{"compound": "Cu2Ga2SeSTe2", "space_group": "C2", "method": "vdW-DF3-opt2", "ΔH_mix relative to CuGaSTe (I212121) and CuGaSeTe (I212121) [meV per atom]": -1.891}